* amorphous InGaZnO4, In atom (bonded to 5 O and 1 H; to 6 O without the defect; 1.90 Å from the defect) at interstitial H (charge -1; as H on metal; nearest metals Zn at 1.6 Å, In at 1.9 Å, Zn at 2.5 Å, Ga at 3.5 Å and Ga at 3.5 Å): r2SCAN meta-GGA (remark: not checked against measurements; a learned potential made the glass; usually not the lowest form at this charge; without the cell's charged background, about 0.2 eV higher per unit of positive charge; with the core hole its sign may differ) ΔEB(In 1s, initial state) with respect to the pristine-film In average -0.04 eV, initial-state In 1s core-level shift (CLS) from the same atom's binding energy in the pristine structure -0.07 eV
* clean (101)-oriented anatase-type TiO2 surface, F atom (bonded to Cl, and to Ti of the surface; one of 2 alike) of intact adsorbed ClF3, coverage 0.86 per nm²: r²SCAN on r²SCAN+rVV10 geometries (remark: at best metastable, as a reacted form is lower) Bader charge on F in the ground state -0.52 e
* NH-decorated O vacancy near the interface of orthorhombic HfO2(100) on an amorphous SiO2 layer, 0.7 Å into the orthorhombic HfO2 from interface 1: r2SCAN meta-GGA (remark: one site in one model; not checked against measurements) Eb (positive if bound) relative to an isolated NH radical at fixed charge +1 3.98 eV, Eb (positive if bound) relative to an isolated NH radical at fixed charge 0 6.81 eV, binding energy (positive if bound) relative to a free NH radical (Fermi level at the CBM of orthorhombic HfO2) 6.81 eV
* [Hf(C2H2O3)(OH)4]²⁻ dianion in the aqueous phase, distorted octahedral, singlet, ligand bound by 1 alcohol O and 1 carboxyl O; ligand, in any protonation state: glycolate: ωB97M-V/SMD//B3LYP-D4 with no outer waters partial charge on Hf from IAO population analysis 1.63 e, intrinsic atomic orbital charge on the glycolate ligand -1.33 e, mean IAO partial charge on the OH ligands -0.57 e, IAO partial charge of the most positively charged hydrogen atom 0.381 e